Q: What does HSEsol give for zinc-blende SiGe in F-43m?
A: The calculated direct band gap is 2.214 eV.

Task: estimate the revPBE result for monoclinic HfTi6N7 in C2/m (under uniaxial strain of -1.6% in the [001] direction).
Answer: calculated bandgap 0.00 eV